{"compound": "ordered Mo0.25W0.75", "space_group": "Immm", "system": "+2% biaxial strain in the (010) plane", "method": "EAM (force field)", "mean atomic volume [A^3/atom]": 16.3}
{"compound": "Hf4NbMoC6", "space_group": "C2/m", "method": "BEEF-vdW", "near-Fermi-level density of states (DOS, window half-width ≈ 0.4 eV) [states/eV per atom]": 0.270}
{"compound": "strontium pyroniobate (Sr2Nb2O7)", "space_group": "C2/m", "method": "DFT-r2SCAN", "remark": "doubtful", "CBM effective mass [mₑ]": 2.24}
{"compound": "Ca2CoZnO2Se2", "space_group": "P3m1", "method": "SevenNet-0 (machine-learned potential)", "remark": "not the ground state", "shear modulus (VRH average) [GPa]": 24.65, "Hill Young's modulus EH [GPa]": 65.52, "C11 [GPa]": 100.9, "C12 [GPa]": 47.27, "C13 [GPa]": 48.07, "C33 [GPa]": 87.20}
{"compound": "BaPtN", "space_group": "P42/mmc", "method": "MS-B86bl", "near-Fermi-level density of states (DOS, window half-width ≈ 0.2 eV) [states/eV per atom]": 0.282}
{"compound": "Sr2IrCd", "space_group": "Cm", "system": "+2.25% biaxial strain in the (001) plane, other dimensions held", "method": "DFT-PBEsol", "near-Fermi-level density of states (DOS, window half-width ≈ 0.2 eV) [states/eV per atom]": 0.702, "average electron speed at the Fermi level [10⁵ m/s]": 3.963, "strain energy [meV/atom]": 12.47, "mean in-plane stress (negative in compression) [GPa]": 2.425}
{"compound": "ordered Ba0.5Sr0.5CaOSe", "space_group": "P3m1", "method": "HSE06+BSE", "n(589 nm) with excitonic effects": 2.290}
{"compound": "FeGaPb", "space_group": "F-43m", "method": "vdW-DF-cx", "remark": "not the ground state", "compression modulus [GPa]": 68}